Simulation summary

## SnPd (Cmcm)
DFT-r2SCAN results
lowest zone-centre optic mode frequency (negative when imaginary): 66.72 cm-1

## ScHf5 (P-62m)
DFT-PBEsol results
DOS near E_F (about ±0.2 eV): 0.653 states/eV per atom
isotropically averaged Drude plasma energy: 3.345 eV
Drude ħω_p (ab-plane component): 3.538 eV
ħω_p,c: 2.922 eV
⟨ρλ⟩ (orientational average): 17.89 10⁻¹⁶ Ω m²
bulk resistivity × MFP, basal plane: 17.09 10⁻¹⁶ Ω m²

## Be3CdS2Se2 (R3m)
LAK results
hole effective mass (harmonic mean over directions): 0.566 mₑ

## In2Cu3ScO6 (P-3m1)
DFT-r2SCAN results
lowest zone-centre optic mode frequency (negative when imaginary): 31.13 cm-1
average lattice thermal conductivity at 300 K: 21.44 W/(m K)
κ_ph ∥ c at 300 K: 24.60 W/(m K)
isotropic average of the lattice thermal conductivity tensor at 300 K in the absence of isotopic disorder: 21.97 W/(m K)

## CdZnSr4P2As2 (Pm)
DFT-HSE06 results
calculated lowest direct band-gap energy E_dir: 0.988 eV

## CaAlSbO (P63mc)
SOGGA11 results
remark: without LO-TO splitting
highest phonon wavenumber at q = 0 (without LO–TO splitting): 769 cm-1

## CuPt (Pm-3m)
BEEF-vdW results
DOS near E_F (about ±0.2 eV): 1.303 states/eV per atom
Fermi velocity averaged over the Fermi surface: 2.831 10⁵ m/s

## CuRu2Ti3 (P4/mmm)
DFT (LDA) results
DOS near E_F (about ±0.2 eV): 0.729 states/eV per atom

## Sc4Te3 (R-3m)
r²SCAN+rVV10 results
ρ_calc: 5.186 g/cm3
mean NN distance: 2.903 angstrom
a: 3.974 angstrom
lattice constant c: 39.51 angstrom
⟨d⟩ from the Te site to its 6 NNs: 2.912 angstrom

## Ge3S5Se (Cm), +1% biaxial strain parallel to (001)
rVV10 results
volume per atom: 21.2 Å³/atom

## Be4CdMgTe6 (P3m1)
SevenNet-0 (machine-learned potential) results
remark: without LO-TO splitting
highest phonon wavenumber at q = 0 (without LO–TO splitting): 461 cm-1

## LaWF6 (Fm-3m)
DFT-HSE06 results
remark: doubtful: the result may have an error that comes from the set-up or the analysis
lowest zone-centre optic mode frequency (negative when imaginary): -1494 cm-1

## Ir2CoGa (P4/mmm)
DFT-PBEsol results
remark: not the ground state
stiffness matrix element C33: 395.0 GPa
stiffness matrix element C44: 157.6 GPa
maximum atom-resolved spin moment: 1.137 μ_B

## ZrTe2 (P21/m)
SCAN results
volume per atom: 29.4 Å³/atom

## phi-In2Ag (I4/mcm)
r²SCAN+rVV10 results
DOS near E_F (about ±0.2 eV): 0.376 states/eV per atom

## H5NBr2 (Imm2)
HSE06+BSE results
binding energy of the lowest Q = 0 exciton: 0.950 eV
lowest bright exciton energy: 4.785 eV
refractive index at 589 nm including excitonic effects: 1.828